Calculated properties

With r2SCAN, we obtain for Rb4AgCd3F12 in Im-3m a calculated VBM–CBM gap of 0.41 eV.
Calculations on BiPtS in P213, #198 with r2SCAN yield a calculated VBM–CBM gap of 0.00 eV.